At the PBEsol+DMFT level, a V_{Y}^0 center in YCu6O8 (Fm-3m) (60-atom cell) shows a largest lasting moment of a d shell in the paramagnet of 0.559 μB and a largest instantaneous moment of a d shell of 0.905 μB. According to HISS+SOC, a slab cut parallel to the (10-10) plane of Sr6RhSb2 (about 8 Å thick (on the ordered crystal's own axes), with Ca for the outermost Sr) has a work function of 2.83 eV. At the HSE06 hybrid DFT level, the (1 0 0) facet of Ag2S3 (Fdd2) (12.0 Å film) shows an ionization potential of 6.06 eV. At the r2SCAN+D3(BJ) level, the (0 0 1) facet of Au8Cu (I4/mmm) (7.9 Å film) shows a work function of 4.96 eV. At the SOGGA level, Bi substituting for Se in AgSe2NbO7 (Cmcm) (1 in 8) (remark: doubtful: it includes the strain energy of another functional's geometry) shows a substitution energy of -0.78 eV. At the r2SCAN meta-GGA level, the (11-20) surface of Ba2AuP (R-3m) (4.6 Å film) shows an ionization potential of 3.21 eV. At the HSE06 hybrid DFT level, the (11-20) facet of Cd2ZnSe3 (P3m1) (10.5 Å film) shows an ionization potential of 6.25 eV. According to TM, Au2Ga2Sn (P63/mmc) has a density of states within about 0.4 eV of the Fermi level of 0.318 states/eV per atom. According to vdW-DF2, the (10-10) facet of Cs2SnCl6 (P-3m1) (6.2 Å film) has an electron affinity of 3.73 eV. At the r2SCAN meta-GGA level, MnRhCoSi (F-43m) shows a density of states within about 0.4 eV of the Fermi level of 0.246 states/eV per atom, a spin polarisation near the Fermi level of 87.15 % and a largest spin moment on one atom of 3.538 μB. At the HSE06 hybrid DFT level, the (100) surface of Sr3Al2Sn2 (Immm) (4.5 Å film) shows a work function of 2.82 eV. At the DFT (PBEsol) level, the (0 1 0) facet of Cu2HgGeS3Se (Cm) (3.9 Å film) shows an ionization potential of 5.80 eV. At the r2SCAN+rVV10 level, the (10-10) surface of Y3NiIn2Ga3 (P-62m) (18.4 Å film) shows a density of states within about 0.2 eV of the Fermi level of 0.443 states/eV per atom. According to DFT (PBEsol), an In_{Al}^0 center in ordered TiPdAuIn0.5Al0.5 (P-4m2) (32-atom cell, from the pure elements) has a defect formation energy of 0.63 eV. According to mBEEF, an isolated sheet of Cu2Sb2S5 (C2/m) (2 layers) has a calculated band gap of 0.00 eV. At the HSE06 hybrid DFT level, the (1 0 0) facet of Fr2SnI4 (I4/mmm) (12.3 Å film) shows an ionization potential of 4.99 eV. At the HSE06 hybrid DFT level, KBrF6 (R-3m) shows a calculated smallest direct gap of 5.283 eV. According to r2SCAN-L, a Pt_{Au} center (site 4 of 7) in Au13Cu3 (Amm2) (1 in 26) has a density of states within about 0.4 eV of the Fermi level of 0.280 states/eV per atom. At the PET-OMat-S (machine-learned potential) level, Ga substituting for Al in Sr3Al2As4 (C2/c) (1 in 8) shows a substitution energy of 0.45 eV. According to DFT (PBEsol), a Hf_{Pd} center in B2 PdAl (Pm-3m) (1 in 16) (remark: doubtful) has a substitution energy of 2.32 eV. According to r2SCAN+D3(BJ), an isolated sheet of ordered Sb2SSe0.5Te1.5 (Cm) (2 layers) (remark: doubtful) has an electron affinity of 5.65 eV. According to HSEsol, Nb4N5 (I4/m) has a density of states within about 0.4 eV of the Fermi level of 0.158 states/eV per atom. According to r2SCAN meta-GGA, the (0 1 0) facet of BaCu2P4 (Fddd) (10.0 Å film) has a density of states within about 0.2 eV of the Fermi level of 0.147 states/eV per atom. According to MS-PBEl, the (11-20) surface of MgHg3SeTe3 (R3m) (11.3 Å film) (remark: doubtful: it includes the strain energy of another functional's geometry) has a surface energy of 0.12 J/m². At the DFT (PBEsol) level, a C_{O} center (next to 2 Ga and 1 Ir) in IrGaO4 (I4_1md) (6.25% C) shows a density of states within about 0.4 eV of the Fermi level of 0.366 states/eV per atom. According to r2SCAN+SOC, the (11-20) surface of Ba3Se2Po (P-3m1) (9.5 Å film) (remark: doubtful: it includes the strain energy of another functional's geometry) has a surface energy of 0.57 J/m². At the DFT (PBEsol) level, Hf4NO (P2_1/c) shows a volume of 15.0 Å³ per atom. At the vdW-DF2 level, the (100) surface of FeRh2Pt (I-4m2) (5.7 Å film) shows a net moment of 1.00 μB per atom. At the TM level, ScMnSi (P4/nmm) shows a net moment of 0.70 μB per atom. At the TPSS level, Zr3SiGe2 (C2/c) shows a calculated band gap of 0.00 eV. According to rVV10, I substituting for Te in HfTiSe3Te (P3m1) (1 in 4) has a substitution energy of -0.55 eV. According to r2SCAN meta-GGA, Mg2CdTeO6 (R3) has a lattice constant a of 5.274 Å and a lattice constant c of 14.27 Å.